{"formula": "bimolecular gas-phase addition step SiH2Cl2 + MoO2Cl2 → MoO(SiH2ClO)Cl3", "xc": "ωB97X-D3(BJ)", "atomic charge of Mo in the first reactant from Hirshfeld population analysis [e]": 0.89, "bond distance d(Si–Cl) (reactant 2, reacting bond) [Å]": 2.04, "Si-Cl Mayer BO (reacting bond, reactant 2)": 1.18, "q_Hirshfeld(Si) in reactant 2 [e]": 0.35}
{"formula": "monoclinic P21/c HfO2 co-doped with Y (3.12%) and Ta (3.12%) on the cation sublattice", "case": "no applied stress, one SQS realization with cell contents Hf30YTaO64", "xc": "DFT-PBEsol", "remark": "not checked against measurements", "shortest edge length of the pseudo-cubic unit cell [Å]": 5.104, "middle pseudocubic lattice parameter [Å]": 5.179, "length of the longest pseudocubic cell edge [Å]": 5.275}
{"formula": "Nb3Te4", "sg": "P63/m, no. 176", "case": "crystal structure from r2SCAN", "xc": "r2SCAN with spin–orbit coupling", "remark": "without dispersion, so weakly bound layers or chains may lie too far apart", "ballistic conductance per unit area across the (0001) plane [×10¹⁵ S/m²]": 0.294, "ballistic conductance per unit area across the (10-10) plane [×10¹⁵ S/m²]": 0.0413, "ballistic conductance per unit area across the (11-20) plane [×10¹⁵ S/m²]": 0.0409, "ballistic conductance per unit area across the (10-11) plane [×10¹⁵ S/m²]": 0.274}
{"formula": "dissociation of adsorbed MoOI3 into adsorbed MoI3 and O on Mo(110)", "xc": "harmonic transition-state theory on r2SCAN+rVV10//rev-vdW-DF2", "remark": "the same calculation in rev-vdW-DF2 missed its lab check on barriers; a bond is so stretched that an adsorbate may be little more than its pieces; further bonds break past the saddle", "log10 of the backward rate constant in site⁻¹ s⁻¹ at 300 °C and unit coverages": 8.2}
{"formula": "Ru adatom on the CsCl-type RuSi(110) surface with mixed Ru/Si termination", "case": "unreconstructed surface", "xc": "DFT-r2SCAN", "remark": "not checked against measurements; its lowest form is Ru on Si's site plus Si adatom; uses lower magnetic states in which it wasn't relaxed", "ν0 along [001] from the Vineyard formula [THz]": 2.1, "magnitude of the imaginary frequency at the saddle point, along [001] [THz]": 2.9}
{"formula": "quartz (SiO2)", "sg": "P3221, no. 154", "case": "hydrogen-fluorine pair (H_i–F_i), charge +1, spin 1/2, about C1 symmetry, nucleus: H with 1 O at 1.01 Å, part of the defect, 4.11 Å from the atom with the most spin", "xc": "DFT-HSE06", "remark": "HSE06, which gave the structure, may spread the hole too far", "weakest principal component of the ¹H hyperfine interaction [MHz]": -0.02, "median-magnitude eigenvalue of A(¹H) [MHz]": -0.41, "strongest principal component of the ¹H hyperfine interaction [MHz]": 3.08}
{"formula": "F⁺ fragment ion production via e⁻ + CoFCl → CoCl + F⁺ + 2e⁻ in the gas phase", "xc": "CCSD(T)//ωB97X-D3(BJ)", "remark": "not checked against measurements; spin-contaminated", "Eth (thermochemical, 0 K) [eV]": 22.65}
{"formula": "MoN", "sg": "Pnma", "case": "interstitial H, another low site, H next to 3 Mo and 4 N, 1.73 Å from the nearest ideal Mo site", "xc": "DFT-r2SCAN", "ħω_min of the three H normal modes (frozen host) [meV]": 122, "intermediate ħω of the three localized H modes in a rigid host lattice [meV]": 175, "highest vibrational mode energy ħω of H (host atoms fixed) [meV]": 203}
{"formula": "gas-phase reaction [Sc(SH)3]2 → 2 Sc(SH)3", "xc": "ωB97M(2)//PBE0-D3(BJ)", "remark": "not checked against measurements", "dissociation enthalpy at 298 K [kJ/mol]": 238.5}
{"formula": "S substituting for Si at the coincidence interface of B20 CoSi(001) with two sheets of graphene", "case": "area per solute 0.77 nm², commensurate at 4:15 surface cells, twist angle of 15°, in-plane strains of 0.8% and -3% in the graphene", "xc": "rev-vdW-DF2", "remark": "the same calculation in r2SCAN missed its lab check; an idealized interface, with no sites tried inside the graphene; the interface was relaxed in a higher electronic state", "Rice-Wang change in work of separation per solute atom, solute on the CoSi fracture surface (negative if embrittling) [eV]": -0.01}
{"formula": "the gas-phase dissociative ionization e⁻ + HfCpH2 → HfCpH + H⁺ + 2 e⁻", "xc": "r2SCAN-D4//ωB97X-D3(BJ)", "remark": "not checked against measurements; a ground state's spin is unsure; a structure keeps a stray imaginary mode", "Eth (thermochemical, 0 K) [eV]": 16.75}
{"formula": "gallium zinc oxide (amorphous, 1 Ga per 2 Zn)", "case": "Zn atom (bonded to 4 O at 1.94 to 1.98 Å), no defects, quench #2", "xc": "HSE06 on r2SCAN geometries", "remark": "such values missed their lab check; a learned potential made the glass", "⁶⁷Zn C_Q [MHz]": -23.6}
{"formula": "reaction SiHN(C(CH3)(NCH3))(CH3)* → Me-amd* + SiH* on Sc/Si-terminated ScSi(010) (axes c < a < b)", "case": "Me-amd: N,N'-dimethylacetamidinate", "xc": "r2SCAN+rVV10//rev-vdW-DF2", "remark": "not checked against measurements; the program warned about an electronic state", "ΔE_rxn (species adsorbed separately) [eV]": -1.23}
{"formula": "nitrogen substituting for oxygen in amorphous InGaZnO4 with a low density of 5.24 g/cm³", "xc": "DD-PBE0", "remark": "a learned potential made the glass; not checked against measurements, and a related check on crystals missed", "standard deviation over sites of the Fermi level at which charge states +1 and -1 have equal formation energy [eV]": 0.24, "SD over sites of the (+1/-1) CTL above the VBM [eV]": 0.24}
{"formula": "bimolecular gas-phase exchange NbF5 + Al(CH3)3 → Nb(CH3)F4 + Al(CH3)2F", "xc": "transition-state theory with Eckart tunneling on ωB97M-V//ωB97X-D3(BJ)", "remark": "not checked against measurements; in ωB97M-V at 300 °C it's limited by collisions, so only an upper bound; overstated, as the saddle lies below the reactants", "log10(k∞/k_coll) at 100 °C": 0.0, "log10(k∞/k_coll) at 200 °C": 0.0, "log10(k∞/k_coll) at 300 °C": 0.0, "log10(k∞/k_coll) at 400 °C": -0.1}
{"formula": "Ru", "sg": "P63/mmc, no. 194", "case": "F_i diffusion, at the highest-energy saddle point for 3D diffusion, F coordinated by 3 Ru", "xc": "DFT-r2SCAN", "remark": "rough, from a coarse k-mesh", "relaxation volume ΔV_rel [Å3]": 13.8}